First-principles data

When Ga8TeSSe6 (Cm) is calculated with LDA (remark: doubtful: it includes the strain energy of another functional's geometry), the mixing enthalpy with respect to Cm Ga4TeSe3 and Cm Ga4SSe3 is 3.620 meV per atom.